Calculated properties

According to DFT (r2SCAN), MnBaGe (P4/nmm) has a magnetic moment of 1.37 μB/atom.
According to PET-MAD-S 1.6 (machine-learned potential), InAuAg2 (F-43m) has a volume of 18.5 Å³/atom.
According to DFT (r2SCAN), Bi4Rh4Se3S (R3) (+0.8% [11-20] uniaxial strain) has a volume of 20.9 Å³/atom.
According to DFT (r2SCAN), SnSi3 (R3m) (-0.8% equibiaxial strain in (0001)) has an energy relative to the unstrained cell of 1.666 meV/atom and a mean in-plane stress, positive in tension of -1.458 GPa.
According to DFT (PBEsol), CsY2TlSe4 (P-6m2) (+1% uniaxial strain along [0001], other dimensions held) has an energy relative to the unstrained cell of 0.706 meV/atom and a uniaxial stress, positive in tension of 0.764 GPa.
At the DFT (r2SCAN) level, Ag2ScNaCl6 (R3) shows a formation energy of -1.65 eV/atom.
According to DFT (PBEsol), InZr8 (I4/mmm) (remark: without LO-TO splitting) has a highest zone-center phonon of 180 cm-1.
According to PET-MAD-S 1.6 (machine-learned potential), Cd2Si2PSbAs2 (C2) (+2% [010] uniaxial strain) (remark: without LO-TO splitting) has a highest zone-center phonon of 440 cm-1.
At the DFT (PBEsol) level, MgPb2SSe2 (Imm2) (remark: without LO-TO splitting) shows a highest zone-center phonon of 218 cm-1.
According to hybrid DFT (HSE06), PbSiO3 (Pm-3m) (-3% equibiaxial strain in (001)) has a calculated smallest direct gap of 3.732 eV.
At the DFT (PBEsol) level, ZrHfH4 (P4/mmm) shows a volume of 8.7 Å³/atom.
At the DFT (PBEsol) level, Cd2Zn4S2TeSe3 (C2) (remark: doubtful) shows a static dielectric constant of 10.7.
At the hybrid DFT (HSE06) level, AuAgF6 (R-3) shows a formation energy of -1.03 eV/atom.
At the DFT (r2SCAN) level, HfZr2WN4 (Pmm2) shows a formation energy of -1.42 eV/atom.
At the DFT (PBEsol) level, CuAu-ordered GaAlAs2 (P-4m2) (at 8 GPa) shows a volume of 20.8 Å³/atom.
At the DFT (r2SCAN) level, CdCN2 (C2/m) shows a shear modulus (Hill average) of 23.72 GPa, a Young's modulus (Hill average) of 65.90 GPa, a Poisson's ratio (Hill average) of 0.389, a longitudinal speed of sound in a polycrystal of 5.246 km/s, a transverse speed of sound in a polycrystal of 2.233 km/s and an elastic Debye temperature of 317.1 K.